Calculated properties

Compound  Method  Remark  Result
amorphous indium-zinc oxide with a cation ratio of In:Zn = 2:1  G0W0 from r2SCAN  a learned potential made the glass; larger cells give narrower gaps  theoretical Eg with tail states 2.17 eV
amorphous SiO2 with one OH group to six Si  DD-PBE0 on r2SCAN+rVV10 cells  the glass is a bond-switching model  theoretical band gap measured between the tail-state edges 10.59 eV
amorphous indium hafnium zinc oxide with In:Hf:Zn = 3:1:2  HISS  a learned potential made the glass; not checked against measurements; larger cells give narrower gaps  theoretical Eg with tail states 3.39 eV
amorphous SiO2 of low density  DD-PBE0 on r2SCAN+rVV10 cells  the glass is a bond-switching model  theoretical band gap measured between the tail-state edges 10.99 eV